formula & space group & method & E$_{vac}$ − E$_{VBM}$ (slab's XC functional) [eV] & electron affinity (EA) from the exchange-correlation functional used for the slab [eV] \\
\hline
KLiY$_{2}$O$_{4}$(001) & P2/m & r2SCAN & 4.97 & 0.22 \\